First-principles data

- near-interface V_N–F defect in the Al2O3/Al0.25Ga0.75N(0001) stack, 1.5 Å inside Al0.25Ga0.75N from interface 1, Al2O3/Al0.25Ga0.75N on the (0001) Ga face: HSE (remark: one site in one model) net spin polarization N↑ − N↓ in charge state 0 0.00 Bohr magnetons, shortest bond distance from the F atom, to a neighbouring Al, charge state 0 1.786 Å, q_IAO(F), charge state 0 -0.47 e
- an O vacancy with added NH near the interface of amorphous HfO2 on amorphous In2O3, 2.4 Å into the amorphous In2O3 from interface 1: HSE (remark: one site in one model; the passivant doesn't stay bonded at the defect; the defect moves or rebonds away from this site) net spin polarization N↑ − N↓ in charge state +5 1 Bohr magnetons, highest Hirshfeld atomic spin density, on N, q = +5 0.53 Bohr magnetons
- Si dangling bond (backed by two Si and one Ge) with added H near the interface of nitrided SiO2 on Si0.75Ge0.25(110) strained to Si, distance from interface 1 into the Si0.75Ge0.25: 0.7 Å: HSE (remark: one site in one model) net spin polarization N↑ − N↓ in charge state 0 0.00 Bohr magnetons
- N on O's site with added H near the interface of amorphous HfO2 on amorphous In3GaZn2O8, 0.5 Å into the amorphous In3GaZn2O8 from interface 1: HSE (remark: one site in one model) net spin polarization N↑ − N↓ in charge state 0 0.00 Bohr magnetons